Computed values

Formula  Symmetry  Method  Formation energy per atom [eV atom⁻¹]
ordered Hf₀.₅Ti₀.₅N  #123  DFT (LDA)  -2.17
TiScH₄  #166  DFT-PBE  -0.59